cubic diamond (C), interstitial arsenic atom, +2 charge state with 1 unpaired e⁻, excluding scattering by free carriers by PBEsol (partly with r2SCAN force constants) + T-matrix and Boltzmann transport (remark: the same calculation in r2SCAN missed its lab check on dopants that give free carriers; leaves out scattering by the defect's spin or reorientation; rough, as it's largely extrapolated to long waves; from a small supercell, whose images affect the defect strongly) => κph (T = 300 K, n_def = 1 × 10²¹ cm⁻³) 113 W/m-K
quartz (SiO₂) (space group P3₂21), substitutional carbon impurity at the oxygen site adjacent to an interstitial hydrogen atom, charge 0, spin 1/2, about C1 symmetry, nucleus: O with 2 Si at 1.61 Å, 3.3 Å from the atom with the most spin by HSE06 hybrid DFT => a_iso(¹⁷O) -4.56 MHz, ¹⁷O anisotropic hfi parameter (A∥ − a)/2 -1.11 MHz, e²qQ/h for ¹⁷O -5.45 MHz, electric field gradient asymmetry parameter 0.21, net unpaired spin inside the atomic Voronoi polyhedron 0.009 electrons, integrated s spin density inside the atomic PAW sphere 0.001 electrons